Within TASK on r2SCAN geometries, Cl-doped wurtzite CdSe (P6₃mc) with Cl on 1.39% of the Se sites (2.4×10²⁰ cm⁻³) (ordered doping with neutral centers, lattice parameters constrained to undoped r2SCAN+rVV10 values, excluding spin-orbit coupling) (remark: the same calculation in HSE06 missed its lab check) is found to have a m*_opt ∥ c (undoped host, rigid bands, same n) of 0.252 m_0 and a m_opt,⊥c (undoped host, RBA, matched electron concentration) of 0.288 m_0.

Within TASK on r2SCAN geometries, tungsten-doped TiO2 in the anatase (I41/amd) structure (W on 3.12% of Ti sites, 9.1×10²⁰ W atoms per cm³) (periodic charge-neutral doping, pristine r2SCAN lattice constants, SOC not included) (remark: the same calculation in HSE06 missed its lab check) is found to have a m*_opt ∥ c (undoped host, rigid bands, same n) of 13.3 m_0 and a m_opt,⊥c (undoped host, RBA, matched electron concentration) of 0.774 m_0.

Within HSE06 on r2SCAN geometries, I_Se-doped wurtzite CdSe (P63mc, 6.25% of Se sites, 1.1×10²¹ cm⁻³) (ordered doping with neutral centers, lattice parameters constrained to undoped r2SCAN+rVV10 values, excluding spin-orbit coupling) (remark: this method missed its lab check) is found to have a m*_opt ∥ c (undoped host, rigid bands, same n) of 0.422 m_0 and a m_opt,⊥c (undoped host, RBA, matched electron concentration) of 0.454 m_0.

Within LAK on r2SCAN geometries, InAlP2 (P-4m2) with Se on 6.25% of the P sites (1.4×10²¹ cm⁻³) (ordered alloy, periodic array of neutral dopants, at the undoped r2SCAN lattice, no spin-orbit coupling) (remark: the same calculation in HSE06 missed its lab check) is found to have a m*_opt ∥ c (undoped host, rigid bands, same n) of 0.409 m_0 and a m_opt,⊥c (undoped host, RBA, matched electron concentration) of 0.542 m_0.